Simulation summary

[HSE06+D3(BJ)] an O vacancy near the interface of amorphous Al2O3 on monolayer WSe2, 4.3 Å into the amorphous Al2O3 from interface 2, at a site bonded to 3 Al (remark: one site in one model; one charge is only metastable; the glass itself may hold the carrier; includes a wider rearrangement of the stack; the defect moves or rebonds away from this site; not converged with the cell's size; a lower structure may be missing; this method missed its lab check): defect level (+2/0) above the valence band edge of monolayer WSe2 = 2.12 eV, (+2/0) transition level below the conduction band minimum of monolayer WSe2 = -0.38 eV, thermodynamic transition level ε(+2/0) relative to the valence band maximum of amorphous Al2O3 = 4.41 eV, conduction band minimum of amorphous Al2O3 minus the (+2/0) charge transition level = 1.03 eV